{"formula": "α-cristobalite SiO2(101) with 4.9 single silanols per nm²", "case": "band of the bend of CH bonded to two C and Zr (mixed with the rock of CH3 bonded to N; the 3rd highest in wavenumber of 6 such; 2 modes per cell) at the reacting site after the step O-SiMe3* + ZrCp(NMe2)3 → O-Zr(C5H5)(NMe2)2* + SiMe3(NMe2) (earlier: SiMe3(NMe2) binds at O-H and loses NMe2 as HNMe2), 1.6 nm² cell", "xc": "r²SCAN+rVV10", "remark": "not checked against measurements; the product may have lower forms", "IR intensity per cell with the field normal to the surface [km/mol]": 0.8}